Simulation summary

| compound | symmetry | case | method | remark | result |
|---|---|---|---|---|---|
| Al2O3 on InGaZnO4 (both amorphous) | - | Al atom (bonded to 6 O at 1.85 to 2.04 Å; 2.5 Å into the amorphous Al2O3 from the interface) in a stack | r2SCAN ΔSCF on HSE06 geometries | atoms' shifts narrowly missed their lab check; one small model of the interface; the frozen core made Al's shifts 12% off in test molecules | core-level shift (CLS) of Al 2p from its mean binding energy at interior sites of the amorphous Al2O3 -0.14 eV |
| sapphire (alumina) | - | oxygen divacancy, charge +2, atom: Al with 4 O at 1.82 to 1.96 Å, 1.9 Å from the defect | PBEsol ΔSCF on r2SCAN geometries | such values missed their lab check, which had only other elements | E_B(Al 2p) − E_B(Al 2p, perfect crystal) 0.23 eV |
| wurtzite AlN | P63mc | C on N's site next to interstitial H, charge 0, atom: Al with 3 N at 1.89 to 1.90 Å and 1 C at 1.94 Å, 1.9 Å from the defect | r2SCAN ΔSCF | such values missed their lab check, which had only other elements | E_B(Al 2p) − E_B(Al 2p, perfect crystal) 0.10 eV; initial-state contribution to the Al 2p core-level shift relative to the perfect crystal 0.16 eV; screening contribution to the Al 2p binding-energy shift with respect to the pristine crystal -0.06 eV |
| amorphous Al2O3 on amorphous SiO2 | - | Al atom (bonded to 3 O at 1.73 to 1.87 Å and 1 Al at 2.58 Å; 1.2 Å from the defect's centre; 3.8 Å into the amorphous Al2O3 from the interface) at an O vacancy (charge 0; 4.4 Å into the amorphous Al2O3 from the interface) in a stack | r2SCAN ΔSCF on HSE06 geometries | atoms' shifts narrowly missed their lab check; one small model of the interface; includes a wider rearrangement of the stack; atoms move off their sites; the frozen core made Al's shifts 12% off in test molecules | Al 2p core-level shift relative to the same atom in the defect-free structure -0.39 eV |
| low quartz (silica) | - | complex formed by aluminum substituting for silicon and carbon substituting for silicon, charge -1, atom: Al with 4 O at 1.73 to 1.77 Å, part of the defect | PBEsol ΔSCF on r2SCAN geometries | such values missed their lab check, which had only other elements | Al 2p XPS chemical shift vs. Al on the Si site (q = -1) 0.43 eV |
| ZrO2 on Al2O3 (both amorphous) | - | Al atom (bonded to 5 O at 1.82 to 1.97 Å; 1.6 Å from the defect's centre; 0.1 Å into the amorphous ZrO2 from the interface) at an O vacancy (charge +1; spin moment 1 μB; 1.7 Å into the amorphous ZrO2 from the interface) in a stack | HSE06 ΔSCF | atoms' shifts narrowly missed their lab check; one small model of the interface; the mean of any spin-split line; includes a wider rearrangement of the stack; the carrier is trapped on other atoms nearby; the frozen core made Al's shifts 12% off in test molecules | Al 2p core-level shift relative to the same atom in the defect-free structure -0.10 eV |